When a carbon–tantalum defect pair (C_{O}–Ta_{Zr}) in m-ZrO2 (charge 0, spin 1/2, on the O site with 4 Zr at a mean 2.21 Å, about C1 symmetry, nucleus: Zr with 6 O at 2.04 to 2.29 Å and 1 C at 2.35 Å, 2.35 Å from the atom with the most spin) is calculated with r2SCAN on HSE06 geometries (remark: hardly checked against measurements for such a metal; this charge is never the stable one; the isotropic part is numerically unsure by about 3 MHz; the isotropic part lacks core polarization; in a test radical the isotropic part was over 25% off the all-electron value), the isotropic hyperfine parameter a for zirconium-91 is -56.4 MHz.